Compound; Symmetry; System; Functional; Remark; γ_surf [J/m²]
Y3ScAg2; P4/mmm; (101) surface, 10.2 Å film; DFT-HSE06; doubtful: it includes the strain energy of another functional's geometry; 1.1
(001)-oriented alpha-AlLiSi2O6 surface; -; 7.4 Å film; DFT-HSE06; -; 1.5
(110)-oriented PdNb surface; P4/mmm; 9.8 Å film; DFT-r2SCAN; -; 2.3
(11-20)-oriented GaCu2NiSc4 surface; R-3m; 6.8 Å film; DFT-HSE06; doubtful: it includes the strain energy of another functional's geometry; 1.4
(001)-oriented Ga4Rh surface; P-421c; 13.0 Å film; OFR2; doubtful: it includes the strain energy of another functional's geometry; 1.1
(001)-oriented ordered Mg0.5Cd0.5O surface; Pmmn; 12.8 Å film; DFT-r2SCAN; -; 1.4
Ca2IrZn6; P-3m1; (0001) surface, 11.9 Å film; OFR2; doubtful: it includes the strain energy of another functional's geometry; 1.0
(11-20)-oriented CdGeTeO6 surface; P312; 10.1 Å film; DFT-PBEsol; -; 1.3
Zn2SnGeAs4; I-4; (100) surface, 8.6 Å film; BEEF-vdW; doubtful: it includes the strain energy of another functional's geometry; 0.7
(001)-oriented Sr8N4O surface; F-43m; 10.8 Å film; DFT-r2SCAN; -; 0.5
(11-20)-oriented VMnRbBr6 surface; P312; 6.7 Å film; DFT-PBEsol; -; 0.1
(001)-oriented GaLiSi2O6 clinopyroxene surface; C2/c; 5.0 Å film; MACE-MPA-0 (machine-learned potential); -; 1.2
(11-20)-oriented PdCo2La6 surface; P-31m; 13.9 Å film; HSE12s; doubtful: it includes the strain energy of another functional's geometry; 0.8
(010)-oriented Cd4MgSe2Te3 surface; Cm; 8.9 Å film; DFT-r2SCAN; -; 0.3
(10-10)-oriented Cu2IrMg3 surface; P-3m1; 7.6 Å film; DFT-r2SCAN; -; 1.4
(001)-oriented Sn2ZnBa surface; Cmcm; 7.1 Å film; DFT-PBEsol; -; 0.7
(110)-oriented Cu3Ag7 surface; P4/mmm; 8.1 Å film; BEEF-vdW; doubtful: it includes the strain energy of another functional's geometry; 0.9
(10-10)-oriented Pd2PtY3Mg3 surface; P-62m; 19.0 Å film; r2SCAN+SOC; doubtful: it includes the strain energy of another functional's geometry; 1.2
La2AsSb; P63/mmc; (11-20) surface, 8.8 Å film; DFT-r2SCAN; -; 0.9
(100)-oriented CuLi5O4 surface; P-1; 13.2 Å film; DFT-HSE06; -; 0.6
(100)-oriented ordered CdS0.2Te0.8 surface; I-4m2; 4.5 Å film; r2SCAN+SOC; doubtful: it includes the strain energy of another functional's geometry; 0.2
(100)-oriented Cu2Nb surface; I4/mmm; 5.4 Å film; DFT-PBEsol; -; 2.4
(110)-oriented IrMnCrSi surface; F-43m; 4.1 Å film; DFT-PBEsol; -; 2.7
(010)-oriented Sn2Ni surface; Pnma; 6.0 Å film; DFT-HSE06; doubtful: it includes the strain energy of another functional's geometry; 0.7
(010)-oriented AuPd5 surface; C2/m; 12.4 Å film; EAM (force field); -; 1.7
AlSiP3; Pnma; (100) surface, 8.8 Å film; DFT-r2SCAN; doubtful: the cells may differ in a second way, such as a distortion that only some of them made, so their differences needn't come from the stated change; 0.8
(100)-oriented Sn2CaK2S4 surface; C2/m; 6.5 Å film; WC; doubtful: it includes the strain energy of another functional's geometry; 0.3
Y3Sb2S; P-3m1; (10-10) surface, 7.2 Å film; PET-OMAD-S (machine-learned potential); -; 1.2
(10-10)-oriented Al6Au3Sr2 surface; P-62m; 13.7 Å film; DFT-r2SCAN; -; 1.0
(101)-oriented Pd2Pt3Fe5 surface; P4/mmm; 10.6 Å film; DFT-r2SCAN; -; 2.1
(11-20)-oriented CrCuS2 surface; R3m; 3.5 Å film; DFT-PBEsol; -; 0.6
(10-10)-oriented AuPd2Ba surface; R-3m; 8.0 Å film; MS-B86bl; doubtful: it includes the strain energy of another functional's geometry; 1.0